Simulation summary

With r2SCAN, we obtain for Al in dilute solid solution in AlB2-type TiB2 an enthalpy of solution of Al substituting for B of 3.08 eV, a B-site substitutional solution enthalpy of Al at solute saturation of 3.67 eV, a misfit volume of substitutional aluminum on the boron sublattice of 11.6 Å³ and a binding energy E_bind of the Al–vacancy pair (Al on the B sublattice) of 2.52 eV.
With the study of doping limits (r2SCAN, against HSE06's band edges), we obtain for rock-salt GaN an n-type doping limit (E_CBM − EF) of -0.185 eV and a VBM-referenced Fermi energy at the hole-doping limit of 0.94 eV.
With DD-RSH-CAM with spin-orbit coupling, we obtain for La2MgO2Se2 in Ibam a calculated lowest direct band-to-band transition energy minus band gap in DD-RSH-CAM of 0.00 eV.
Calculations on Nb3Te2 in C2/m with r2SCAN+rVV10 yield a V/N of 20.9 Å3/atom.